Calculated properties

r2SCAN run on amorphous InGaZnO_x (In/Ga/Zn molar ratio 4/1/1), O atom (bonded to 4 In; 2.96 Å from the defect) at interstitial H (charge +1; as a hydroxyl; nearest metals In at 2.5 Å, In at 2.6 Å, In at 2.6 Å, In at 2.7 Å and Ga at 2.8 Å) (remark: such values missed their lab check; a learned potential made the glass; the sign means little, as η is near 1) finished: ¹⁷O quadrupole coupling constant (C_Q) = 1.25 MHz, quadrupolar asymmetry = 0.94
LAK on r²SCAN geometries run on a-In-Zn-O (cation ratio In:Zn = 1:2), In atom (bonded to 5 O; 3.65 Å from the defect) at an O vacancy holding one H (charge +1; as H on metal; the missing O was bonded to 2 In and 2 Zn; nearest metals Zn at 2.0 Å, In at 2.1 Å, Zn at 2.1 Å, In at 2.5 Å and Zn at 2.9 Å) (remark: such values missed their lab check, which had only other elements; a learned potential made the glass; the sign means little, as η is near 1) finished: ¹¹⁵In nuclear quadrupole coupling constant (C_Q) = -107 MHz
transition-state theory on HSE06-D3(BJ)//r²SCAN+rVV10 run on β-Si3N4(0001) terminated with 6.0 NH2 and 6.0 NH groups per nm², reaction N-Ta(NH2)(NMe2)3* + NH3 → N-Ta(NH2)2(NMe2)2* + HNMe2 (co-reactant's ligand exchange; following N-H* + Ta(NMe2)5 → N-Ta(NMe2)4* + HNMe2 and then N-Ta(NMe2)4* + NH3 → N-Ta(NH2)(NMe2)3* + HNMe2; the grafted Ta is bonded to one NH of the surface), computational cell spanning 1.50 nm^2 (remark: r2SCAN+rVV10 missed its lab check on barriers) finished: lg(k/s⁻¹) for passage over the barrier from the adsorbed state at 300 °C = 6.6, lg(k/s⁻¹) for passage over the barrier from the adsorbed state at 400 °C = 7.6
rev-vdW-DF2//r²SCAN+rVV10 run on YF3(010) with one added YF3 unit, reaction Y(acac)2* + F* + Sn(acac)2(g) → Y(acac)3* + SnF(acac)(g) at the added Y atom (originally bonded to 6 F), 1.66 nm² cell (remark: not checked against measurements) finished: ΔE_rxn for the ligand-uptake step = -0.06 eV